Simulation summary

We ran DFT-PBEsol on F₆InMnV in P312, #149 (-3.6% strain applied along the [112̄0] axis) and found that its largest spin moment on one atom is 4.109 μB, its energy relative to the unstrained cell is 1.322 meV/atom and its uniaxial stress, positive in tension is -1.057 GPa.

When tin(IV) sulfide in Fd3̄m, #227 (+1.2% shear, axes [001] and [110]) is calculated with MACE-MPA-0 (machine-learned potential), the energy relative to the unstrained cell is 0.364 meV/atom and the shear stress is 0.406 GPa.

When Ge₅SeSnTe₅ in Pm, #6 is calculated with DFT-HSE06, the computed smallest direct gap is 0.758 eV.

When CrPt₅ in Pm, #6 (+2.4% strain applied along the [010] axis) is calculated with DFT-r2SCAN, the net magnetic moment is 0.00 μB/atom.

When Au₅Pd₄ in C2/m, #12 is calculated with DFT-PBEsol, the formation energy is -0.07 eV/atom.

When Mo₂NbS₄Se₂ in P3m1, #156 is calculated with MACE-MPA-0 (machine-learned potential) (remark: doubtful: it includes the strain energy of another functional's geometry), the formation energy is -0.82 eV/atom.

When Co₃Cu₂Nb₄Ni₃ in Pm, #6 ((001) biaxial strain, ε = -0.8%) is calculated with PET-MAD-S 1.6 (machine-learned potential), the energy relative to the unstrained cell is 1.850 meV/atom and the mean in-plane stress, positive in tension is -2.852 GPa.

We ran DFT-PBEsol on lithium hexafluorostannate in R3, #146 (in the Li₂PbF₆ lattice) and found that its bulk modulus is 27 GPa.

When CoNb₂Os₃ in R3̄m, #166 is calculated with DFT-PBEsol, the density of states within about 0.2 eV of the Fermi level is 0.993 states/eV per atom.

When ZrNi3Ge2Si2 in Pm is calculated with DFT-PBEsol, the formation energy is -0.44 eV/atom.

When GaPdPt₂Sc₄ in R3̄m, #166 (uniaxially strained by +1.5% along [0001], zero transverse strain) is calculated with DFT-PBEsol, the density of states within about 0.2 eV of the Fermi level is 0.610 states/eV per atom, the energy relative to the unstrained cell is 2.379 meV/atom and the uniaxial stress, positive in tension is 2.892 GPa.

When AlGaRh₂Ta₂ in P6̄m2, #187 is calculated with LAK (remark: doubtful: it includes the strain energy of another functional's geometry), the formation energy is -0.55 eV/atom.

When MgCdHg2Te4 in P3m1 is calculated with DFT-HSE06, the computed band gap is 0.60 eV.

When S₈Sn₃Ti in R3̄m, #166 is calculated with DFT-PBEsol, the hole mass (harmonic mean over directions) is 0.797 m_e.

We ran DFT-HSE06 on CdCu₄S₄Se₄Si₂Zn in P1, #1 (uniaxially strained by +1% along [010], zero transverse strain) and found that its computed band gap is 1.95 eV.

When Ge₃N₈Si₃ in R3, #146 is calculated with DFT-PBEsol (remark: doubtful), the hole mass (harmonic mean over directions) is 1.435 m_e.